DFT results

We ran r2SCAN on MnFeAl4N6 (R3m) and found that its compression modulus is 193 GPa.

When NbO2I (Ama2) is calculated with r2SCAN+rVV10, the G-modulus is 30 GPa and the E-modulus is 73 GPa.

In the lab, Dy2S3 (Pnma) shows a density of 6.55 g/cm³ (orthorhombic). We ran r2SCAN on Dy2S3 (Pnma) and found that its ρ_calc is 6.51 g/cm³ and its E_hull (compound itself excluded from the hull) is 19 meV/atom.

When a (11-26) slab of Pb4Zr3GeO12 (R3m) is calculated with r2SCAN (remark: perhaps lowered by a distortion), the surface energy γ is 0.96 J m⁻².

When IrPTe (Pbca) is calculated with HSEsol, the V/N is 18.2 Å³/atom.

When Au5Zn4Al (P4/mmm) is calculated with r2SCAN, the ρ_calc is 13.48 g/cm³, the cohesive energy per atom is 2.90 eV atom⁻¹ and the density of states at the Fermi energy is 0.23 per eV per atom.

When KNbO2F2 (Ama2) is calculated with r2SCAN, the enthalpy of formation is -3.11 eV atom⁻¹.

When Ga4OSe4 (Amm2) is calculated with r2SCAN, the total magnetic moment per atom is 0.00 μB per atom.

When BaSiAt (I-4) is calculated with r2SCAN, the r2SCAN high-frequency relative permittivity is 5.03.

We ran HSE06 with spin-orbit coupling where it matters, at 300 K on Bi4Ti3O12 (I-43d) (carriers: electrons) and found that its electron density-of-states effective mass (HSE06) is 4.47 m0.

When TmAgGeTe3 (P3m1) is calculated with r2SCAN+rVV10, without spin-orbit coupling, at 300 K, the DOS effective mass of electrons mde is 1.37 m0 and the hole DOS mass is 1.54 m0.

When a (101) slab of Ca3Ta2O8 (I4_1/a) is calculated with r2SCAN, the surface energy γ is 0.96 J m⁻².

When Ba3Zn2Ga4 (P-62m) is calculated with r2SCAN, the calculated bandgap energy is 0.00 eV.

When a (105) slab of CsIn2SbAs (I4mm) is calculated with r2SCAN, the surface energy γ is 0.25 J m⁻².

When NaZnAlS3 (Cc) is calculated with r2SCAN, the ρ_calc is 2.67 g/cm³, the E_hull (compound itself excluded from the hull) is 29 meV/atom and the cohesive energy per atom is 3.75 eV atom⁻¹.

We ran r2SCAN+D4 on a (0001) slab of Zr2PTe2 (R-3m) and found that its WF is 5.15 eV.

When Dy3NiGe2 (Pnma) is calculated with r2SCAN, from the optical spectrum, the plasma frequency ωp of the free electrons is 1.44 eV.

When the (010) surface of BeAl3As3S (Pmn21) is calculated with r2SCAN, the valence band maximum below the vacuum level is 5.52 eV.

We ran r2SCAN on TaNb5C6 (C2/m) and found that its ωp,mid/ωp,max (principal values) is 0.98, its solar absorptance of a flat surface is 36 %, its visible light transmission (VLT) at 10 nm film thickness is 43 %, its localized surface plasmon resonance quality factor −ε1/ε2 at 633 nm is 0.33, its optical reflectance for 633 nm light is 50 % and its difference in %R between polarizations (λ = 633 nm) is 0 points.

When Cu2GeO3 (Cmc2_1) is calculated with PBEsol, the total magnetic moment per atom is 0.00 μB per atom.

We ran r2SCAN on Li3PtGe2 (I41/amd) and found that its electrical resistivity of a square nanowire 8 nm wide at 300 K (r2SCAN) is 38.5 μΩ-cm.

We ran AMSET without the carriers' screening of phonons (r2SCAN's bands fitted to HSE06's, with spin-orbit coupling) on KAg3Sn4Ge3Si3As12 (R3) (temperature: 300, bands: hse06, carriers: holes, doping: 19) and found that its thermoelectric power from AMSET for 10¹⁹ holes/cm³ at 300 K is 383 μV/K, its (S²σ)_max for hole doping (AMSET, T = 300 K) is 23.1 μW/(cm K²), its doping-optimised p-type AMSET power factor along the most favourable axis at 300 K is 45.7 μW/(cm K²), its AMSET peak σS² along the most favorable axis divided by σS² along the least favorable axis at equal p-type doping and 300 K is 3.9 and its dimensionless figure of merit at 300 K, optimized over hole concentration, for an assumed phonon thermal conductivity is 0.55.

When YTh4N5 (R-3m) is calculated with r2SCAN, the enthalpy of formation is -1.76 eV atom⁻¹.

When Be16BC7 (Fm-3m) is calculated with r2SCAN, the compression modulus is 198 GPa.

We ran r2SCAN on BeB2 (R-3m) and found that its V/N is 6.7 Å³/atom.

As measured, ZrN (Fm-3m) has a formation enthalpy of -365.3 kJ/mol (298.15 K). We ran r2SCAN on rock-salt ZrN (Fm-3m) and found that its enthalpy of formation is -1.94 eV atom⁻¹.

We ran r2SCAN on the (100) surface of CoGa4Al (I4/mcm) (no spin) and found that its WF is 4.32 eV.

We ran r2SCAN on ReOs3 (P6_3/mmc) and found that its total magnetic moment per atom is 0.00 μB per atom.

We ran r2SCAN on CaPtSn2O6 (Cmmm) and found that its V/N is 12.7 Å³/atom.

We ran r2SCAN on Li3SnSb3Te7 (R3) and found that its calculated bandgap energy is 0.63 eV.

We ran derived from AMSET without the carriers' screening of phonons (r2SCAN's bands fitted to HSE06's, with spin-orbit coupling), and from the phonons' Boltzmann equation (r2SCAN) on MgZn2P2 (P-3m1) (temperature: 300) and found that its maximum n-type thermoelectric figure of merit at 600 K (κL scaled from 300 K) is 0.62.

We ran r2SCAN on Be5Al6O14 (P1) and found that its V/N is 8.2 Å³/atom.